When hexagonal Li₂S (P6₃/mmc) is calculated with HSE, the computed band gap is 4.68 eV.
When tetragonal GdPt₈ (I4/mmm) is calculated with GGA-PBE, the crystal density is 19.07 g cm⁻³, the energy above the lowest-energy combination of other phases is 82 meV atom⁻¹, the cohesive energy is 5.71 eV/atom and the DOS(E_F) is 1.16 per eV per atom.
We ran HSE on tetragonal BaPbTi₂O₆ (P4mm) and found that its computed band gap is 3.23 eV.
In experiments on LiLuF4 (I41/a), the band gap is 11.0 eV (scheelite). We ran HSE on LiLuF4 (I41/a) and found that its computed band gap is 9.96 eV.
When orthorhombic NbFe₃Al₆ (Pmm2) (temperature: 1200) is calculated with PET-OMat, the thermal expansion anisotropy (α_max − α_min along the cell axes) from 300 K to 1200 K in MD with a universal potential is 11.7 ×10⁻⁶ K⁻¹.
We ran r²SCAN on rhombohedral SrFe₂O(BO₃)₂ (R3̄) and found that its crystal density is 3.05 g cm⁻³, its energy above the lowest-energy combination of other phases is 57 meV atom⁻¹ and its cohesive energy is 5.96 eV/atom.
When cubic CoRh₂O₄ (Fd3̄m) is calculated with r²SCAN, the computed smallest direct band-gap energy E_g,dir is 1.03 eV.
When tetragonal Li₂LuAlO₄ (I4̄2m) is calculated with r²SCAN, the net spin moment is 0.00 μB/atom.
We ran r2SCAN+rVV10 on tetragonal NbOTe (P4/nmm) and found that its crystal density is 7.01 g cm⁻³, its energy above the lowest-energy combination of other phases is 108 meV atom⁻¹, its cohesive energy is 5.63 eV/atom and its DOS(E_F) is 0.12 per eV per atom.
We ran G0W0@r2SCAN on orthorhombic AgScSe₂ (P2₁2₁2₁) (start: r²SCAN) and found that its minimum direct band gap E_g (G0W0 on r2SCAN) is 1.85 eV and its direct QP gap minus fundamental QP gap (G_0W_0 from r2SCAN) is 0.00 eV.
When orthorhombic Cs₂CuSb (Cmcm) (temperature: 300, doping: 20) is calculated with r2SCAN's bands with HSE06's correction to the gap (with spin-orbit coupling), the computed bandgap including spin-orbit coupling (negative if the bands overlap) is 1.83 eV.
When orthorhombic MnFeNbO₆ (Pna2₁) (element: Li) is calculated with r2SCAN+U, the average Li intercalation voltage is 3.64 V and the gravimetric capacity when filled with Li is 87 mAh/g.